Calculated properties

With r²SCAN on HSE06 geometries, we obtain for the (F_O + Va_Hf) complex in hafnon (hafnium silicate) (charge 0, spin 1/2, about C1 symmetry, nucleus: O with 1 Si at 1.69 Å and 1 Hf at 2.39 Å, with the most spin) (remark: this charge is never the stable one; in a test radical the isotropic part was over 25% off the all-electron value) an isotropic ¹⁷O HFCC of -89.0 MHz and an anisotropic ¹⁷O hyperfine coupling constant b (A∥ = a + 2b) of -122 MHz.
With HSE06 on r²SCAN geometries, we obtain for an O atom (bonded to 4 Zn at 1.90 to 2.14 Å) in amorphous phase of In-Ga-Zn-O with 2:1:3 cation stoichiometry (quenched, defect-free, sample ID 5) (remark: such values missed their lab check; a learned potential made the glass) a nuclear quadrupole coupling constant C_Q of ¹⁷O of -2.82 MHz.